ScPt2Sn [P63/mmc] by r²SCAN -> total magnetic moment per atom 0.00 μ_B/atom
Mg₂CaAs₂ [P-3m1] by r2SCAN+rVV10 -> total magnetic moment per atom 0.00 μ_B/atom
double perovskite ReBa₂LiO₆ [Fm-3m] by r2SCAN+rVV10 -> total magnetic moment per atom 0.00 μ_B/atom
Os₃Ti₂LiSi₃ [Amm2] by GGA-PBEsol -> total magnetic moment per atom 0.00 μ_B/atom
Ni₂LuHo₂ [C2/m] by r²SCAN (remark: 4f moments left out; the magnetic order is undecided) -> total magnetic moment per atom 0.05 μ_B/atom
PbLiP₃O₉ [P-1] by r²SCAN -> total magnetic moment per atom 0.00 μ_B/atom
Be(OH)2 [P42/nmc] by r2SCAN+rVV10 -> total magnetic moment per atom 0.00 μ_B/atom
CoB (cobalt monoboride) [Pnma] by r²SCAN -> total magnetic moment per atom 0.00 μ_B/atom
tysonite lanthanum fluoride [P-3c1] by r2SCAN+rVV10 -> total magnetic moment per atom 0.00 μ_B/atom
ZnV₄Ge₂Si [I4/mcm] by r²SCAN -> total magnetic moment per atom 0.00 μ_B/atom
rock-salt BaO [Fm-3m] by HSE -> total magnetic moment per atom 0.00 μ_B/atom
K₂ZrO₃ (potassium zirconate) [Cmcm] by r²SCAN -> total magnetic moment per atom 0.00 μ_B/atom
ZrCuCsBr₆ [P1] by r2SCAN+rVV10 -> total magnetic moment per atom 0.00 μ_B/atom
TaZrSe₄ [P2/m] by r2SCAN+rVV10 -> total magnetic moment per atom 0.00 μ_B/atom
Al₂Pd₄CsTe₂ [I4/mmm] by r2SCAN+rVV10 -> total magnetic moment per atom 0.00 μ_B/atom
Bi₂BaO₆ [P-31m] by r2SCAN+rVV10 -> total magnetic moment per atom 0.00 μ_B/atom
ZnBeF₄ (zinc tetrafluoroberyllate) [Cmcm] by r²SCAN -> total magnetic moment per atom 0.00 μ_B/atom
AlGaMgTe₄ [I-4] by r2SCAN+rVV10 -> total magnetic moment per atom 0.00 μ_B/atom
ThNiCu [P-6m2] by r²SCAN -> total magnetic moment per atom 0.00 μ_B/atom
CuMg₂Ca₂P₃ [P6₃/mmc] by r2SCAN+rVV10 -> total magnetic moment per atom 0.00 μ_B/atom
TaOCl₂ (tantalum oxide dichloride) [C2/m] by HSE06+D3 -> total magnetic moment per atom 0.00 μ_B/atom
ThLi₂Te₃ [C2/m] by r2SCAN+rVV10 -> total magnetic moment per atom 0.00 μ_B/atom
Li₃TaO₄ (lithium orthotantalate) [P2/c] by r²SCAN -> total magnetic moment per atom 0.00 μ_B/atom
Be₃La₂Si [P6/mmm] by r²SCAN -> total magnetic moment per atom 0.31 μ_B/atom
ZnSiCl [P-3m1] by r2SCAN+rVV10 -> total magnetic moment per atom 0.00 μ_B/atom
ZnCdK₂P₂ [P-6m2] by r²SCAN -> total magnetic moment per atom 0.00 μ_B/atom
Na₂SbF₅ (sodium pentafluoroantimonate(III)) [P1] by r²SCAN -> total magnetic moment per atom 0.00 μ_B/atom
BeLiSi₃N₅ [P2₁] by r²SCAN -> total magnetic moment per atom 0.00 μ_B/atom
PaAs₂ [P4/nmm] by GGA-PBE -> total magnetic moment per atom 0.00 μ_B/atom
BeCrO₄ (beryllium chromate) [I-4] by r2SCAN+rVV10 -> total magnetic moment per atom 0.00 μ_B/atom
FeTe2 [Pa-3] by r2SCAN+rVV10 -> total magnetic moment per atom 0.00 μ_B/atom
Mo4ZnB4 [P-4m2] by r2SCAN+rVV10 -> total magnetic moment per atom 0.00 μ_B/atom